Simulation summary

| compound | symmetry | case | theory | remark | result |
|---|---|---|---|---|---|
| ordered Ca₂NCl₀.₅I₀.₅ | R-3m | - | DFT (PBEsol) | - | lowest optical phonon frequency at Γ (imaginary shown as negative) 63.98 cm^-1; ε_∞ (isotropic average) 5.299; long-wavelength refractive index n_∞ averaged over polarisation directions 2.302; optical birefringence (extraordinary minus ordinary) -0.062 |
| yttrium scandium indium nitride (YScIn₂N₄) | P4mm | (001)-plane biaxial strain: -1% | SevenNet-l3i5+D3(BJ) (machine-learned potential) | - | lowest optical phonon frequency at Γ (imaginary shown as negative) 104.4 cm^-1 |
| ordered Ga₀.₂₅Al₀.₇₅P₀.₇₅Sb₀.₂₅ | R3m | - | optPBE-vdW | - | electron effective mass 0.20 m_0 |
| TiPt₂ intermetallic | I4/mmm | - | MS-B86bl | - | D(E) averaged from about 0.2 eV below to about 0.2 eV above E_F 0.761 states/eV per atom; average Fermi velocity 2.977 10⁵ m/s |
| Au2CaGeSe2Te2 | C2 | - | r2SCAN meta-GGA | doubtful: the cells may differ in a second way, such as a distortion that only some of them made, so their differences needn't come from the stated change | crystal density 6.327 g/cm³; cell length a 13.76 angstrom; b-axis length 5.774 angstrom; c 6.824 angstrom; angle β between the conventional lattice vectors a and c 117.1 deg |
| ordered Mg₀.₅Cd₀.₅Se₀.₅S₀.₅ | Pmm2 | - | DFT (PBEsol) | - | lowest optical phonon frequency at Γ (imaginary shown as negative) 42.76 cm^-1 |
| Mg2SSe | R-3m | -1% biaxial strain in the (0001) plane | r2SCAN meta-GGA | - | cell volume per atom 18.6 Å³ per atom |
| FSSr | C2/m | - | PET-MAD-S 1.6 (machine-learned potential) | - | cell volume per atom 19.8 Å³ per atom |
| Cu₂GeO₄ | C2/c | under uniaxial strain of -1.2% in the [100] direction | HSE06 hybrid DFT | - | cell volume per atom 11.0 Å³ per atom |
| HfZrRu2Sb2 | P-4m2 | +2.4% uniaxial strain along [110], other dimensions held | rVV10 | - | D(E) averaged from about 0.2 eV below to about 0.2 eV above E_F 1.393 states/eV per atom; strain-induced change in total energy 7.205 meV atom⁻¹; axial stress under uniaxial loading (tensile positive) 4.344 GPa |
| C₄SiTaZr₂ | P3m1 | - | r2SCAN meta-GGA | - | lowest optical phonon frequency at Γ (imaginary shown as negative) 58.67 cm^-1 |
| ordered Ga₀.₅Al₀.₅P | Pmm2 | - | r2SCAN+D3(BJ)-ATM | - | static ε_r 10.3 |
| CrB-type SiY | - | under uniaxial strain of -1.6% in the [100] direction | r2SCAN meta-GGA | - | cell volume per atom 21.5 Å³ per atom |
| calcium mercury oxide (CaHgO₂) | R-3m | - | DFT (PBEsol) | - | cell volume per atom 17.0 Å³ per atom |
| silver aluminum sulfide (AgAlS₂) | R-3m | - | PET-MAD-S 1.6 (machine-learned potential) | - | formation enthalpy -0.87 eV atom⁻¹ |
| Al₂LaZn₃ intermetallic | P6/mmm | - | DFT (PBEsol) | - | bulk resistivity × MFP, basal plane 12.41 10⁻¹⁶ Ω m²; ρ_0 × λ (∥ c) 12.80 10⁻¹⁶ Ω m²; Hill-averaged Poisson ratio 0.245; longitudinal sound velocity v_l (polycrystalline) 4.867 km/s; speed of sound (shear waves, polycrystal) 2.828 km/s; θ_D from the mean sound velocity 355.2 K |